Calculated properties

Compound; Space group; System; experiment; Theory; Remark; Result
monoclinic ordered KTa0.5Nb0.5O3; Pm, #6; Hf replacing Nb, 1 out of 4; undoped KTa0.5Nb0.5O3 (alloy): band gap = 3.6 eV; HSEsol; doubtful: the moment doesn't fit the electron count, so bands are partly filled on this k-mesh; "calculated max. energy gap near E_F 3.085 eV; calculated HOMO-LUMO gap 0.000 eV; net spin magnetic moment per cell 0.500 μ_B; largest on-site spin moment 0.071 μ_B"
Ba2ZnGe2O7; P-421m; Al substituting for Ge, 1 in 4; -; r2SCAN meta-GGA; -; "net spin magnetic moment per cell 1 μ_B; largest on-site spin moment 0.187 μ_B"